Calculated properties

crystal  system  method  remark  stable charge q between the valence and conduction band edges of a-InGaZn4O7 [e]
interstitial H atom in the vicinity of the a-HfO2/a-InGaZn4O7 interface  3.4 Å into the amorphous InGaZn4O7 from interface 1, bonded to 1 O at charge +1, bonded to 2 Zn at charge -1  r2SCAN  one site in one model; shallow levels aren't counted  1